First-principles data

r2SCAN predicts that BiFe9Ge4HfSi2 (R3m, no. 160) has a mass density of 8.64 g/cm^3, a decomposition energy (negative if stable) of 104 meV/atom, a crystal binding energy relative to isolated atoms of 4.55 eV per atom and a N(EF) of 0.39 per eV per atom.